Formula & Space group & System & Theory & Remark & Result \\
\hline
tetragonal AgCu2PSe4 & P-42m, #111 & - & MACE-MPA-0 (machine-learned potential) & - & wavenumber of the lowest-lying optical phonon at the Brillouin zone centre (negative if imaginary) 25.36 cm^-1 \\
triclinic C20H16Cl4Cu4P4 & P-1, #2 & - & r²SCAN+D3(BJ) & - & wavenumber of the lowest-lying optical phonon at the Brillouin zone centre (negative if imaginary) 33.90 cm^-1 \\
orthorhombic FeCoPd2 & Pmmm, #47 & - & EAM (force field) & - & wavenumber of the lowest-lying optical phonon at the Brillouin zone centre (negative if imaginary) 93.14 cm^-1 \\
rhombohedral In2Al5P5As2 & R3m, #160 & - & MACE-MPA-0 (machine-learned potential) & - & wavenumber of the lowest-lying optical phonon at the Brillouin zone centre (negative if imaginary) 38.83 cm^-1 \\
rhombohedral Ag2TeI6 & R-3, #148 & - & rVV10 & - & wavenumber of the lowest-lying optical phonon at the Brillouin zone centre (negative if imaginary) 21.86 cm^-1 \\
cubic Li2ZnTi3O8 & P213, #198 & -1.6% biaxial strain parallel to (001) & PBEsol & - & wavenumber of the lowest-lying optical phonon at the Brillouin zone centre (negative if imaginary) 95.36 cm^-1; average ε∞ 5.016; long-wavelength index of refraction (isotropic average) 2.240 \\
orthorhombic Ir3Co2 & Cmmm, #65 & - & PBEsol & - & wavenumber of the lowest-lying optical phonon at the Brillouin zone centre (negative if imaginary) 110.4 cm^-1 \\
MnNiF6 & R-3 & - & PBEsol & - & wavenumber of the lowest-lying optical phonon at the Brillouin zone centre (negative if imaginary) 127.6 cm^-1 \\
Sc5RuAg4 & P4/mmm & - & PET-OMat-S (machine-learned potential) & - & wavenumber of the lowest-lying optical phonon at the Brillouin zone centre (negative if imaginary) 47.09 cm^-1 \\
tetragonal Ag5SbO4Se & P4/nmm, #129 & - & MACE-MPA-0 (machine-learned potential) & - & wavenumber of the lowest-lying optical phonon at the Brillouin zone centre (negative if imaginary) 22.39 cm^-1 \\
DyCu2Pb & Fm-3m & - & r²SCAN & - & wavenumber of the lowest-lying optical phonon at the Brillouin zone centre (negative if imaginary) 51.29 cm^-1 \\
tetragonal Ti5Fe4Rh & P4/mmm, #123 & - & SevenNet-0 (machine-learned potential) & - & wavenumber of the lowest-lying optical phonon at the Brillouin zone centre (negative if imaginary) 34.55 cm^-1 \\
tetragonal LuCuCoP2 & I-4m2, #119 & - & PET-OMat-S (machine-learned potential) & - & wavenumber of the lowest-lying optical phonon at the Brillouin zone centre (negative if imaginary) 112.6 cm^-1 \\
tetragonal Fe9Co2Ni & P4/mmm, #123 & - & LDA & - & wavenumber of the lowest-lying optical phonon at the Brillouin zone centre (negative if imaginary) 153.1 cm^-1 \\
Tl2CrF6 & P-3m1 & - & PBEsol & - & wavenumber of the lowest-lying optical phonon at the Brillouin zone centre (negative if imaginary) 34.89 cm^-1 \\
rhombohedral Pd3Pt2Fe3 & R-3m, #166 & - & MACE-MPA-0 (machine-learned potential) & not the ground state & wavenumber of the lowest-lying optical phonon at the Brillouin zone centre (negative if imaginary) 58.51 cm^-1 \\
orthorhombic TiRu2Al5 & Pmmm, #47 & - & PBEsol & - & wavenumber of the lowest-lying optical phonon at the Brillouin zone centre (negative if imaginary) -85.01 cm^-1 \\
orthorhombic AuCuZn2 & Pmmn, #59 & -1.6% biaxial strain parallel to (001) & PET-OMat-S (machine-learned potential) & - & wavenumber of the lowest-lying optical phonon at the Brillouin zone centre (negative if imaginary) 48.24 cm^-1 \\
tetragonal LuFeNO & P4/mmm, #123 & - & HSE06 & - & wavenumber of the lowest-lying optical phonon at the Brillouin zone centre (negative if imaginary) 83.93 cm^-1 \\
hcp cadmium & - & 1.5 GPa & PET-OMAD-S (machine-learned potential) & - & wavenumber of the lowest-lying optical phonon at the Brillouin zone centre (negative if imaginary) 38.36 cm^-1 \\
L12 Ag3In & - & - & PET-OMAD-S (machine-learned potential) & - & wavenumber of the lowest-lying optical phonon at the Brillouin zone centre (negative if imaginary) 90.03 cm^-1 \\
tetragonal Sr3Al & P4/mmm, #123 & - & HSE06 & - & wavenumber of the lowest-lying optical phonon at the Brillouin zone centre (negative if imaginary) 55.61 cm^-1 \\
tetragonal MnPdGa2 & P4/mmm, #123 & - & PBEsol & not the ground state & wavenumber of the lowest-lying optical phonon at the Brillouin zone centre (negative if imaginary) 88.52 cm^-1 \\
rhombohedral Ag3GeF7 & R3m, #160 & - & PET-MAD-S 1.6 (machine-learned potential) & - & wavenumber of the lowest-lying optical phonon at the Brillouin zone centre (negative if imaginary) 50.35 cm^-1 \\